Calculated properties

When LaHfGe3 (P63/mmc) is calculated with DFT (r2SCAN), the electrons per atom (filled shells, Ge 4s) is 1.3, the band centre from the Fermi level (filled shells, Ge 4s) is -8.85 eV, the electrons per atom (filled shells, Ge 4p) is 2.8 and the band centre from the Fermi level (filled shells, Ge 4p) is -2.98 eV.

When Mn4AlGe (Pmc21) is calculated with DFT (r2SCAN), the electrons per atom (filled shells, Ge 4p) is 3.4 and the band centre from the Fermi level (filled shells, Ge 4p) is -3.95 eV.

When Pt2BrCl (R3m) is calculated with r2SCAN+rVV10, the electrons per atom (filled shells, Pt 5d) is 8.7, the band centre from the valence band top (filled shells, Pt 5d) is -2.84 eV, the electrons per atom (filled shells, Br 4p) is 5.2, the band centre from the valence band top (filled shells, Br 4p) is -4.02 eV, the electrons per atom (filled shells, Cl 3p) is 5.4 and the band centre from the valence band top (filled shells, Cl 3p) is -4.40 eV.

We ran r2SCAN+rVV10 on C5H5NOS (Pna21) and found that its electrons per atom (filled shells, N 2p) is 3.6, its band centre from the valence band top (filled shells, N 2p) is -3.39 eV, its electrons per atom (filled shells, S 3p) is 3.7 and its band centre from the valence band top (filled shells, S 3p) is -3.18 eV.

We ran DFT (r2SCAN) on V4Ga3Al (Pm) and found that its electrons per atom (filled shells, Al 3p) is 2.3 and its band centre from the Fermi level (filled shells, Al 3p) is -3.84 eV.

When Mg2IrZn (Cmcm) is calculated with DFT (r2SCAN), the electrons per atom (filled shells, Ir 5d) is 8.7, the band centre from the Fermi level (filled shells, Ir 5d) is -2.39 eV, the electrons per atom (filled shells, Zn 3d) is 10 and the band centre from the Fermi level (filled shells, Zn 3d) is -7.61 eV.

When CuPdSe3 (P21/m) is calculated with DFT (r2SCAN), the electrons per atom (filled shells, Cu 3d) is 9.6, the band centre from the Fermi level (filled shells, Cu 3d) is -2.69 eV, the electrons per atom (filled shells, Pd 4d) is 8.8, the band centre from the Fermi level (filled shells, Pd 4d) is -3.61 eV, the electrons per atom (filled shells, Se 4p) is 4.4 and the band centre from the Fermi level (filled shells, Se 4p) is -3.54 eV.

When MoAlSb (I4mm) is calculated with DFT (r2SCAN), the electrons per atom (filled shells, Mo 4d) is 5.7, the band centre from the Fermi level (filled shells, Mo 4d) is -2.37 eV, the electrons per atom (filled shells, Al 3p) is 2.1, the electrons per atom (filled shells, Sb 5s) is 1.4, the band centre from the Fermi level (filled shells, Sb 5s) is -10.39 eV and the electrons per atom (filled shells, Sb 5p) is 3.1.